DFT results

Q: What does r2SCAN+rVV10 give for Li2SeBr6 (P-31m)?
A: The electron density of states mass is 6.0 m_e, the effective density of conduction states at 300 K is 3.7e+20 per cm³, the distance to the next conduction band is 0.00 eV, the hole mass is 2.3 m_e, the hole density of states mass is 8.4 m_e and the effective density of valence states at 300 K is 6.1e+20 per cm³.

Task: estimate the r2SCAN+rVV10 result for C6H4BrCu2N5 (Cc).
Answer: electron density of states mass 8.1 m_e, effective density of conduction states at 300 K 5.7e+20 per cm³, distance to the next conduction band 0.00 eV, hole mass 5.2 m_e, hole density of states mass 5.8 m_e and effective density of valence states at 300 K 3.5e+20 per cm³